Q: What does LDA give for Cs2Sn2Cl3I3 (P-4m2, no. 115)?
A: The computed Eg is 0.68 eV.